Formula, Symmetry, System, Theory, Lattice constant a [Å], Lattice constant b [Å], Lattice constant c [Å], Mean distance from the doped site to its 6 nearest neighbours [Å], Change in volume per atom [%]
PbCdSn2Se4, "P-1, No. 2", "Sb_Pb, 1 in every 4 substituted", r2SCAN, 4.176, 7.317, 7.433, 2.931, -0.971